Crystal  Symmetry  System  Functional  Remark  Result
MgO  Fm3̄m  carbon-for-oxygen substitution, neutral defect with 2 unpaired electrons, concentration 1 × 10²⁰ cm⁻³  HSE06 (partly with r2SCAN force constants) + T-matrix and Boltzmann transport  the same calculation in r2SCAN missed its lab check; leaves out scattering by the defect's spin or reorientation; the change in the bonds probably reaches beyond the atoms calculated  mean phonon relaxation rate due to defect scattering at 2 THz 0.40 ns⁻¹; mean phonon relaxation rate due to defect scattering at 3 THz 2.2 ns⁻¹; mean phonon relaxation rate due to defect scattering at 4 THz 7.7 ns⁻¹; mean phonon relaxation rate due to defect scattering at 6 THz 43 ns⁻¹; mean phonon relaxation rate due to defect scattering at 8 THz 89 ns⁻¹; mean phonon relaxation rate due to defect scattering at 12 THz 120 ns⁻¹
outward diffusion of O at the Ru(10-10) surface  -  1.4 O atoms/nm², from its most stable site up to 2.15 Å deep to that on the surface  r2SCAN+rVV10 on rescaled rev-vdW-DF2 geometries  -  overall energy barrier without zero-point correction 0.12 eV
beta-Ga₂O₃  C2/m  nitrogen-for-oxygen substitution, 3-fold Ga-coordinated O site, mean distance 1.91 Å, total magnetic moment 1 μB for q = +4 and 0 μB for q = +3  DD-r2SCAN  it has rearranged away from the named sites; the same atoms are lower as another defect; one charge is never the lowest (negative U); the spin is unsure  ΔQ (+4/+3) 3.27 amu^½ Å; ΔR_max between charge states +4 and +3 0.33 Å
gas-phase reaction HfCl4 + SiH(NH2)3 → HfHCl3 + SiCl(NH2)3  -  second reactant: a molecular model of a hydride on nitride; surface modeled: silicon nitride  ωB97X-D3(BJ)  -  Hf-H bond length in the first product (bond formed by the reaction) 1.83 Å; MBO of the newly formed Hf–H bond in product 1 0.98; Hirshfeld stockholder charge on the first product's hafnium atom 0.66 e; Si-Cl bond length in the second product (bond formed by the reaction) 2.07 Å; Mayer bond order of the new Si-Cl bond in the second product 1.10; Hirshfeld charge on Si in the second product 0.44 e
Pd₂Si  P6̄2m  palladium antisite on the silicon site, Si 1b site  r2SCAN + dilute-defect thermodynamics  not checked against measurements; the crystal distorts easily, so it may depend on the cell; a host atom left its site as it relaxed; may depend on the cell's size  effective energy of formation of the defect at low temperature, stoichiometric crystal 3.29 eV
gas-phase dissociative electron attachment e⁻ + CMe2 → CMe + CH3⁻  -  -  B2GP-PLYP-D3(BJ)//ωB97X-D3(BJ)  not checked against measurements; a ground state's spin is unsure  thermochemical threshold at 0 K 3.48 eV
a-InGaZnO₄ (cooling rate 270 K/ps)  -  O atom (bonded to 1 In and 3 Ga; to 1 In and 2 Ga without the defect; 2.65 Å from the defect) at an O vacancy (charge 0; the missing O was bonded to 1 Ga and 2 Zn; nearest metals Ga at 1.5 Å, Zn at 1.7 Å, Zn at 1.9 Å, Ga at 2.7 Å and Ga at 2.7 Å)  HSE06 on r2SCAN geometries  such values missed their lab check; a learned potential made the glass; includes a lasting rearrangement of the glass  electric quadrupole coupling constant C_Q of the O-17 nucleus 1.78 MHz
α-quartz SiO₂  P3₂21  cadmium-for-silicon substitution, spin magnetic moments of 1 and 0 μB in charge states -1 and -2, respectively  DD-r2SCAN  the carrier changes its orbital on the way; such barriers missed their lab check, and real ones can be far lower  Marcus electron-capture barrier, q = -1 2.25 eV; non-radiative hole-capture barrier by Marcus theory, starting from charge state -2 1.69 eV
bare NiAl (110) substrate  -  N atom (bonded to 2 C and Hf; one of 2 alike) of intact adsorbed HfCp(NMe2)3, adsorbate coverage of 1.08 per nm²  r2SCAN ΔSCF on r2SCAN+rVV10 geometries  not checked against measurements; the hole is probably overscreened in this small cell; a charge-transfer final state, so the main line may lie higher  shift in nitrogen 1s binding energy from that of nitrogen bonded to 2 C and Hf in cyclopentadienyltris(dimethylamido)hafnium vapour, on adding the work function of the surface without the adsorbate 1.23 eV; final-state (screening) part of the N 1s shift (relative to N bonded to 2 C and Hf in gaseous HfCp(NMe2)3, after adding the adsorbate-free surface's work function) -0.89 eV
isolated neutral Sc–Lu atom pair  -  pair energy minus the sum of the isolated-atom energies, lowest state found  scalar-relativistic PBE0  not checked against measurements  interaction energy at a separation of 0.7 Å 599.7 eV; interaction energy at a separation of 0.8 Å 354.7 eV; interaction energy at a separation of 0.9 Å 214.8 eV; interaction energy at a separation of 1 Å 133.6 eV; interaction energy at a separation of 1.1 Å 85.32 eV; interaction energy at a separation of 1.2 Å 55.29 eV
N-decorated O vacancy near the interface of amorphous Al₂O₃ on amorphous InGaZn₄O₇  -  within non-crystalline Al₂O₃, 0.1 Å from interface no. 1  HSE06  one site in one model  net spin moment of the cell at charge +2 1 Bohr magnetons; shortest interatomic distance from the N atom to a bonded neighbour, O, charge state +2 1.361 Å; intrinsic atomic orbital (IAO) partial charge of N in charge state +2 -0.47 e; Hirshfeld spin population of the most spin-polarized atom, N, charge state +2 0.66 Bohr magnetons
amorphous multicomponent oxide with In, Ga and Zn cations in a mole ratio of 4:1:1  -  In atom (bonded to 5 O; 3.68 Å from the defect) at interstitial H (charge -1; as H on metal; nearest metals Zn at 1.7 Å, In at 2.1 Å, Ga at 2.2 Å, In at 3.2 Å and In at 3.7 Å)  LAK on r2SCAN geometries  such values missed their lab check, which had only other elements; a learned potential made the glass; usually not the lowest form at this charge; includes a lasting rearrangement of the glass  C_Q (e²qQ/h) of ¹¹⁵In -143 MHz
Cd-substituted polar orthorhombic HfO₂ with Cd on 6.25% of cation sites and 3.12% of the O sites vacant to compensate it  -  stress-free, Hf₃₀Cd₂O₆₂ SQS supercell, one configuration  PBEsol  not checked against measurements  mean high-frequency relative permittivity 5.10
reaction 8/3 RhAl(s) + Rh(acac)(CO)2(g) → 4/3 Al2O3(s) + 11/3 Rh(s) + 21/4 C(s) + 7/4 CH4(g)  -  acac: acetylacetonate  rev-vdW-DF2  this method missed its lab check, putting depositions too far uphill  electronic energy change of the reaction, ΔE -10.55 eV; reaction free energy at 200 °C with each gas at 1 bar -10.14 eV; reaction free energy at 300 °C with each gas at 1 bar -10.03 eV; reaction free energy at 400 °C with each gas at 1 bar -9.92 eV
Hf₀.₅Zr₀.₅O₂ in the centrosymmetric, antipolar orthorhombic Pbca structure  -  on a (001) polar-phase template at +1% epitaxial strain, in its own energetically favored orientation, one Hf₁₆Zr₁₆O₆₄ quasirandom configuration  LDA  not checked against measurements  short lattice constant of the pseudocubic cell 4.930 Å; middle pseudocubic lattice parameter 5.047 Å; longest cell edge in the pseudocubic setting 5.250 Å
gaseous IrCp(C2H4)⁺  -  doublet, cation of: (cyclopentadienyl)(ethylene)iridium  ωB97X-D3(BJ)  -  net Hirshfeld charge on the Ir atom 0.36 e; net Hirshfeld charge on the C₅H₅ ligand 0.48 e; Hirshfeld charge on the C2H4 ligand 0.16 e; integrated spin density on the Ir atom (Hirshfeld partitioning) 0.55; Hirshfeld α − β electron population of the cyclopentadienyl ligand 0.26; Hirshfeld spin population on the ethylene ligand 0.19
isolated neutral Ba–Bi atom pair  -  in the lowest electronic state located  scalar-relativistic r2SCAN  -  energy gap between the two lowest electronic configurations found at 1.1 Å 0.89 eV; energy gap between the two lowest electronic configurations found at 1.2 Å 0.03 eV; energy gap between the two lowest electronic configurations found at 1.3 Å 0.36 eV; energy gap between the two lowest electronic configurations found at 1.4 Å 0.37 eV; energy gap between the two lowest electronic configurations found at 1.5 Å 0.16 eV; energy gap between the two lowest electronic configurations found at 1.6 Å 0.11 eV
single V atom on freestanding 1H-phase MoS₂ monolayer with two S vacancies on opposite faces at nearest sites  -  -  HSE06+rVV10 on r2SCAN+rVV10 geometries  the same calculation in r2SCAN+rVV10 missed its lab check  binding energy at the most stable site, relative to the free atom (positive = bound) 3.75 eV; transition-state energy for penetration relative to the free atom -0.73 eV; energy of the most strongly bound site measured from the adatom state on the pristine sheet -1.74 eV; saddle-point energy for permeation through the sheet, relative to an adatom on the pristine sheet 1.28 eV
clean W(110) surface  -  tetrakis(dimethylamido)hafnium adsorbed on a full inhibitor layer of butylamine (bound by BuNH2 → C4H10N* + ½ H2; 6.1 per nm²), less one molecule per cell,, 1.48 nm² of surface per supercell  r2SCAN+rVV10  not checked against measurements  ΔE_ads for the molecularly adsorbed state (negative = stable) -0.63 eV
SiCl2OH adsorbed on Si-terminated tetragonal WSi2(112)  -  -  optB88-vdW//rev-vdW-DF2  the same calculation in rev-vdW-DF2 missed its lab check; some starts fell apart, so it may be short-lived  ΔE_form (ref. H₂O(g), SiH₄(g), HCl(g), H₂(g)) -3.66 eV
hydrogenated amorphous silicon carbonitride (SiCN:H) with 39% H (modelled as Si36N22C28H54)  -  one H2O molecule, at one cell's lowest site, centred 2.08 Å from the nearest atom of the undisturbed glass, closest contact H to H 1.69 Å  rev-vdW-DF2 on r2SCAN+rVV10 geometries  not checked against measurements; the glass is a bond-switching model; for the intact gas, which may also react with the glass  energy of solution from the gas phase (negative if energetically favourable) -0.43 eV
MnP-type PtSi(010) with a flat, clean surface  -  134 Å² surface cell  r2SCAN  -  first interlayer spacing relaxation (negative if contracted) -7.2 %
F atom loss from gas-phase MoOF₄⁻ to give MoOF₃⁻  -  -  ωB97M-V//ωB97X-D3(BJ)  not checked against measurements  dissociation energy at 0 K 5.39 eV
amorphous In-Ga-Zn oxide (In:Ga:Zn = 2:2:1)  -  O atom (bonded to 3 In and 1 Zn; 3.22 Å from the defect) at interstitial H (charge -1; as H on metal; nearest metals Ga at 1.8 Å, Zn at 1.9 Å, In at 2.0 Å, Ga at 3.3 Å and Zn at 3.7 Å)  r2SCAN  such values missed their lab check; a learned potential made the glass; usually not the lowest form at this charge  electric quadrupole coupling constant C_Q of the O-17 nucleus -2.10 MHz; asymmetry ηQ of the quadrupole coupling tensor 0.71
Ta2N  P-3m1  randomly placed N vacancies, 12.1 per 100 lattice sites, or 36% of the N sites, atoms at rest, averaged over directions  LDA + Kubo-Greenwood on PBEsol geometries  not checked against measurements; a cell changed shape, which a film might not allow  ρ0 131 uOhm cm; residual electrical resistivity normalized by defect concentration 11 μΩ cm per % of sites
C/C54-TiSi₂(131) (atomic adlayer, Si/Ti-terminated surface, a < b < c)  -  slab area 1.11 × 10⁻¹⁴ cm² per cell  RPBE//rev-vdW-DF2  not checked against measurements; the surface itself rearranges; at best metastable in rev-vdW-DF2  mean formation energy per adsorbate at 11.8 per nm², against CH₄(g) and H₂(g) 2.38 eV
CH₂C(O)CHCHCHCH* dissociation to CH₂C(O)CHCCHCH* + H* at the (111) surface of rhodium  -  -  optB88-vdW//rev-vdW-DF2  not checked against measurements  reaction energy E_rxn, non-interacting separate adsorbates 0.03 eV
wurtzite Al0.67Sc0.33N with Ca on 12.5% of the cation sites and compensating vacancies on 4.17% of the N sites  -  stress-free, one quasi-random Al26Sc16Ca6N46 cell, single domain  HSE06  not checked against measurements; linear only in small strains  elastic tensor component C11 238 GPa; elastic tensor component C12 131 GPa; elastic tensor component C13 115 GPa; elastic tensor component C33 145 GPa; elastic tensor component C44 91 GPa
interstitial hydrogen close to the interface between pseudomorphic Al₀.₂₅Ga₀.₇₅N and GaN(0001)  -  0.1 Å into the Al0.25Ga0.75N from interface 2, the N face, (000-1), of GaN against Al0.25Ga0.75N, bonded to 1 Ga + 1 N at charge +1, bonded to 1 Al + 2 Ga at charge -1  HSE06  one site in one model; this method missed its lab check  effective correlation energy U for defect charge q = 0 -1.74 eV
isolated neutral Te–Pt atom pair  -  pair energy minus the sum of the isolated-atom energies, lowest state found  scalar-relativistic LDA  not checked against measurements; lacks spin-orbit coupling, which matters here  interaction energy at a separation of 2 Å -3.086 eV; interaction energy at a separation of 2.2 Å -4.858 eV
clean Mo(110) surface  -  reaction MoO2Cl2 → MoO2Cl* + Cl* at a full inhibitor layer of trichloro(propyl)silane (bound by Si(nPr)Cl3 → SiC3H7* + 3 Cl*; 2.0 per nm²), less one molecule per cell,, lateral cell area 1.54 nm², under 10 Pa of gas  transition-state theory on rev-vdW-DF2//r2SCAN+rVV10  not checked against measurements; an unconfirmed saddle; the inhibitors move aside, over an unknown barrier; the reference layer relaxed to a lower form; with estimated vibrations  Arrhenius activation energy of the reaction from the adsorbed state at 400 °C 0.15 eV; log10 of the forward rate constant from the adsorbed state (s⁻¹) at 400 °C 12.1; base-10 logarithm of the reverse rate coefficient in s⁻¹ at 400 °C 10.2; log10 of the site-normalised forward rate (s⁻¹) at 400 °C, reverse step neglected 4.2
gaseous Cu(NMe2)  -  -  PBE0-D3(BJ)  -  Cu-N bond distance, center to ligand 1.811 Å; intrinsic atomic orbital charge on the central Cu 0.46 e; central-atom Cu charge from Bader charge analysis 0.41 e